[PBE] AlTaO4 [P1]: energy relative to the ordered Cmc21 structure = -134.7 meV atom⁻¹